Crystal	Symmetry	Case	Functional	Remark	Result
InGaZnO4 (amorphous, OH coverage 6.9 nm⁻²)	-	reaction O-H* + Zr(NMe2)4 → O-Zr(NMe2)3* + HNMe2 (first ligand exchange), lateral cell size 1.16 nm²	r²SCAN+rVV10	one patch of a glass that a learned potential made	zero-point energy correction to the reaction energy (separated reactants to separated products) 0.02 eV
cuprite Cu2O	-	rhenium on the copper site (Re_{Cu})	DFT (r2SCAN)	-	Bader charge of the Re atom in charge state +1 0.78 e; Bader charge of the Re atom in charge state 0 0.55 e; Bader charge of the Re atom in charge state -1 0.51 e
rhombohedral LaAlO3	R-3c, no. 167	oxygen vacancy (V_{O}), total spin moment of 1 μB in the +1 charge state and 0 μB in the 0 charge state	HISS	such barriers missed their lab check, and real ones can be far lower	classical electron-capture energy barrier from the crossing of the configuration-coordinate curves, initial charge +1 0.07 eV; Marcus electron-capture barrier, q = +1 0.05 eV
bare Rh(111)	-	ordered monolayer of the alkyne C12H5F17 (R-C≡CH → RCC* + ½ H2, R = 1H,1H,2H,2H-perfluorodecyl), 2.68 molecules per nm², 1 per cell	rev-vdW-DF2	this kind of calculation missed its lab check	monolayer thickness d between the uppermost atoms of the uncoated substrate and of the molecules, neglecting H 11.7 angstrom
reaction 3 Pt(s) + AlH3(N(CH3)3)(g) → Pt3Al(s) + 1/2 N2(g) + 3 CH4(g)	-	-	optB88-vdW//rev-vdW-DF2	this method missed its lab check, putting depositions too far uphill	electronic energy change of the reaction, ΔE -4.43 eV; reaction free energy ΔG(T = 200 °C, pi = 1 bar for each gas) -6.04 eV; reaction free energy ΔG(T = 300 °C, pi = 1 bar for each gas) -6.37 eV; reaction free energy ΔG(T = 400 °C, pi = 1 bar for each gas) -6.70 eV
amorphous In-Ga-Zn-O (In:Ga:Zn = 10:1:1)	-	Ga atom (bonded to 4 O at 1.82 to 1.87 Å), defect-free quenched configuration #7	DFT (r2SCAN)	such values missed their lab check; a learned potential made the glass	C_Q (e²qQ/h) of ⁷¹Ga -10.8 MHz; EFG tensor asymmetry 0.60
extra Co atom in borophosphosilicate glass with 3 B and 2 P per 14 Si	-	ground-state site in each structural model, averaged over models	HSE06 on r²SCAN geometries	not checked against measurements; the glass is a bond-switching model	(2+/+) defect level above the top of the valence band 2.91 eV; (+/0) defect level above the top of the valence band 4.13 eV; (0/-) defect level above the top of the valence band 4.98 eV
CH3I* on Al-terminated Ni2Al3(10-11)	-	-	r²SCAN+rVV10//rev-vdW-DF2	the same calculation in rev-vdW-DF2 missed its lab check on binding energies	Gibbs adsorption energy within the harmonic approximation at 200 °C and 10 Pa 0.41 eV; Gibbs adsorption energy within the harmonic approximation at 300 °C and 10 Pa 0.62 eV; Gibbs adsorption energy within the harmonic approximation at 400 °C and 10 Pa 0.83 eV
F⁻-induced Si–Ge bond scission in the SiGe model cluster Si(OH)F2-GeH3 in water	-	1 M etchant, 3 more waters treated explicitly, associative channel	PBE0-D3(BJ)/SMD//B3LYP-D4	this method missed its lab check; in ωB97M-V/SMD it lies below a neighboring minimum, so is no barrier from that side	relative Gibbs energy of TS1 (Si-F formation, 25 °C, separated reactants taken as zero) 20.4 kJ/mol; Gibbs energy ΔG of transition state 3 (hydrogen transfer step) with respect to infinitely separated reactants at 25 °C 24.7 kJ/mol; Gibbs free energy of the fourth transition state (H transfer) relative to the separated reactants at 25 °C 30.7 kJ/mol
Mn2 cluster adsorbed on clean InP(110)	-	lowest-energy geometry found, no chemical reaction with the support	rev-vdW-DF2	the same calculation in r2SCAN+rVV10 missed its lab check; an atom lies within the surface; the intact adatom is only metastable; a much lower form may have been missed; rests on an intact structure that is metastable against reacting with the surface; the heaped form may be barely stable, or a saddle	cluster binding energy per atom vs. separated adatoms on the surface (positive = bound) 0.34 eV; E_detach (one atom to an isolated adatom) 0.69 eV
a-InGaO (In:Ga = 1:5)	-	O atom (neighbours Ga at 1.84 Å (which has 4 O), Ga at 1.88 Å (5 O), In at 2.09 Å (4 O); 2.92 Å from the defect) at an O vacancy with one H 3.9 Å away (charge 0; as H on metal; the missing O was bonded to 1 In and 2 Ga; the metals nearest to the vacant site are Ga at 1.8 Å, In at 1.8 Å, Ga at 2.3 Å, In at 3.3 Å and Ga at 3.5 Å)	DFT (r2SCAN)	not checked against measurements; a learned potential made the glass; this form is never the stable one in HSE06	¹⁷O isotropic hfcc -52.8 MHz; ¹⁷O hyperfine principal value (smallest in magnitude) -40.9 MHz; intermediate-magnitude principal component of the oxygen-17 hyperfine interaction -41.1 MHz; principal ¹⁷O HFCC (largest in magnitude) -76.3 MHz
reaction Si3H8* → SiH3SiH2* + SiH3* on Si-terminated IrSi(011) (axes b < a < c) precovered with 2.5 CH2CHCH2 per nm²	-	lateral cell area: 1.57 nm²	harmonic transition-state theory on optB88-vdW//rev-vdW-DF2	the same calculation in rev-vdW-DF2 missed its lab check on clean surfaces' barriers; it may split as it lands; the layer rearranges into a higher form than its reference, and a lower one may exist; the path may rise further; only an estimate, as no saddle converged; further bonds break past the saddle	log10 of the rate constant of the forward reaction in s⁻¹ at 200 °C 0.9; log10 of the rate constant of the forward reaction in s⁻¹ at 300 °C 2.8; log10 of the rate constant of the forward reaction in s⁻¹ at 400 °C 4.1
beryllium-doped AlP (F-43m) with a dopant concentration of 3.8×10²⁰ atoms/cm³ (1.56% of the aluminum replaced)	-	periodic neutral impurities, r2SCAN lattice of the undoped host, spin-orbit coupling neglected	DFT (r2SCAN)	the same calculation in HSE06 missed its lab check	calculated doping-induced band gap change between the host-like band edges -0.023 eV
wet H3PO4 etch of the Si-O bond in Si(CH2Cl)(CH3)2-OSiH3, a cluster representing a silylated oxide or low-k film	-	extra explicit H2O: 3, etchant: 1 mol/L, pathway: direct, no adduct	ωB97M-V/C-PCM//B3LYP-D4	this method missed its lab check	largest free energy barrier at 25 °C measured from the reactants or any preceding minimum 107.4 kJ/mol; base-10 logarithm of the per-bond Eyring rate in s⁻¹ at 25 °C and an etchant concentration of 1 mol L⁻¹ -6.0
a-InGaO (In:Ga = 3:1)	-	In atom (neighbours O at 2.10, 2.13, 2.14, 2.22 and 2.24 Å; H at 1.97 Å; nearest metal In at 3.15 Å; 1.97 Å from the defect) at an O vacancy holding one H (charge +1; as H on metal; the missing O was bonded to 3 In; nearest metals In at 2.2 Å, In at 2.5 Å, In at 2.6 Å, In at 2.8 Å and Ga at 3.0 Å)	LAK ΔSCF on r²SCAN geometries	not checked against measurements; a learned potential made the glass; without the cell's charged background, about 0.2 eV higher per unit of positive charge	In 3d core-level shift (CLS) from the mean In binding energy in the pristine film -0.16 eV
gaseous CoH(cod)	-	name: (1,5-cyclooctadiene)hydridocobalt	binary-encounter-Bethe (BEB) theory on Hartree-Fock orbitals with an ωB97M-V threshold	not checked against measurements; a ground state's spin is unsure	total electron ionization cross section at 8 eV 0.204 Å²; total electron ionization cross section at 10 eV 0.707 Å²; total electron ionization cross section at 12 eV 1.64 Å²; total electron ionization cross section at 15 eV 3.65 Å²; total electron ionization cross section at 20 eV 7.82 Å²; total electron ionization cross section at 30 eV 14.4 Å²